DFT results

Formula, Symmetry, Case, Functional, Remark, Result
ScAg2YO4, P-3m1, hole carriers, r²SCAN + spin-orbit coupling, -, thermopower at 600 K for a doping level of 1e+18 cm⁻³ 830 uV/K; thermopower at 600 K for a doping level of 1e+19 cm⁻³ 631 uV/K; thermopower at 600 K for a doping level of 1e+20 cm⁻³ 433 uV/K; thermopower at 600 K for a doping level of 1e+21 cm⁻³ 238 uV/K
PtSrSbO6, P312, at 600 K, r2SCAN, -, heat-carrier mean free path (median) 14 nm; median speed of heat-carrying phonons 2.3 km/s; thermal-conductivity-weighted median phonon lifetime 5.8 ps
SrBe2N2, I4/mcm, -, r2SCAN, -, "high-frequency edge of the phonon DOS 1109 cm^-1; ωLO,max at Γ 1093 cm^-1; first moment of the normalized phonon density of states 509 cm^-1; Debye temperature from the first moment of the phonon density of states 977 K; width of the largest phonon bandgap 0 cm^-1; phonon zero-point energy EZP 94.7 meV per atom"
Co4SrO8, C2/m, at 600 K, r²SCAN+U, -, size of cubic forces relative to harmonic forces in per cent for classical thermal motion 19; percentage contribution of four-phonon processes to the scattering of heat-carrying phonons 9; 100 × κC/(κP + κC) 6
lanthanum phosphate (LaPO4), Cmcm, at 300 K, r2SCAN, -, cutoff frequency for 50% of the phonon heat transport 67 cm^-1; cutoff frequency for 90% of the phonon heat transport 163 cm^-1
NbCu3SeS3, R3m, -, r2SCAN, -, static dielectric constant 6.7
Zn2OS, I-42d, mobile electrons, r²SCAN + spin-orbit coupling, -, thermopower at 600 K for a doping level of 1e+18 cm⁻³ -371 uV/K; thermopower at 600 K for a doping level of 1e+19 cm⁻³ -185 uV/K; thermopower at 600 K for a doping level of 1e+20 cm⁻³ -59 uV/K
TaLi2O3, C2/m, mobile electrons, HSE06 + spin-orbit coupling, -, maximum PF/τ at 300 K 12 ×10¹⁰ W/(m K² s); maximum PF/τ at 600 K 23 ×10¹⁰ W/(m K² s); maximum PF/τ at 900 K 30 ×10¹⁰ W/(m K² s)
Al3GaP4, P-43m, -, r2SCAN, -, phonon free energy Fph(50 K) 55 meV per atom; phonon free energy Fph(100 K) 53 meV per atom; phonon free energy Fph(200 K) 43 meV per atom; phonon free energy Fph(298 K) 25 meV per atom; phonon free energy Fph(600 K) -70 meV per atom; phonon free energy Fph(1000 K) -252 meV per atom
Ga7InO12, P-1, -, r2SCAN, -, specific heat at constant volume at 298 K 0.464 J/(g K)
Ba3B2Se6, C2/m, -, r²SCAN+rVV10, -, phonon free energy Fph(50 K) 35 meV per atom; phonon free energy Fph(100 K) 28 meV per atom; phonon free energy Fph(200 K) 2 meV per atom; phonon free energy Fph(298 K) -34 meV per atom; phonon free energy Fph(600 K) -185 meV per atom; phonon free energy Fph(1000 K) -444 meV per atom
copper bismuth oxide (Bi2CuO4), I4cm, -, r²SCAN and HSE06, -, maximum longitudinal piezoelectric coefficient e33* 0.73 C/m2; maximum longitudinal piezoelectric coefficient d33* 13.3 pC/N; maximum piezoelectric strain constant in shear 26.8 pC/N; absolute hydrostatic piezoelectric constant dh 14.6 pC/N; maximum longitudinal piezoelectric voltage coefficient 111 mV m/N; maximum piezoelectric coupling k² for the thickness mode 6.9 %
NaCl-type thulium bismuthide, -, -, r2SCAN, -, ħω_p 2.2 eV; root-mean-square Fermi velocity 0.71 ×10⁶ m/s; ħω_ln 11 meV; ħω̄_2 13 meV; product λ⟨ω²⟩ of electron-phonon coupling strength and mean-square phonon energy 17 meV²; phonon energy ħω where cumulative λ(ω) reaches λ/2 14 meV
Rb2Fr3IO6, C2/m, -, r2SCAN, has imaginary modes; without LO-TO splitting, highest optical phonon frequency at Γ 630 cm^-1
KGe3TaO9, P-6c2, -, r2SCAN, -, powder SHG coefficient 0.15 pm/V; maximum SHG coefficient d for parallel pump and harmonic polarizations 0.21 pm/V; Miller's rule coefficient Δ 0.018 pm/V
CaCu3O4, Pm-3n, at 300 K, r2SCAN, -, phonon thermal conductivity (κph) 15 W m-1 K-1; κL (isotopically pure) 16 W m-1 K-1; phonon thermal conductivity for a grain size of 100 nm 9.9 W m-1 K-1; thermal diffusivity α (lattice only) 4.9 mm²/s; constant-volume heat capacity 3.15 MJ/(m³ K); Cv-weighted anharmonic phonon linewidth as % of frequency 1.2